First-principles data

[DD-PBE0 on HSE06 geometries] ferroelectric orthorhombic HfO2, complex of silicon incorporated on the hafnium sublattice and a vacant oxygen site, charge +1, spin 1/2, on the O site with 4 Hf at a mean 2.18 Å, about C1 symmetry, nucleus: Hf with 6 O at 2.02 to 2.26 Å, with the most spin (remark: hardly checked against measurements for such a metal; the electron may be partly the host's own; the orbital term is left out, and may be large; the isotropic part lacks core polarization): isotropic hyperfine coupling constant of ¹⁷⁷Hf = 156 MHz, axial part (A∥ − A_iso)/2 of the ¹⁷⁷Hf hyperfine tensor = 12.1 MHz